According to HSE, NdBiO<sub>3</sub> (space group R3c, rhombohedral) (remark: 4f moments left out) has a net magnetic moment μ of 0.0 μB/atom.

According to r2SCAN+rVV10, Gd3InO6 (space group R-3) has a net magnetic moment μ of 0.0 μB/atom.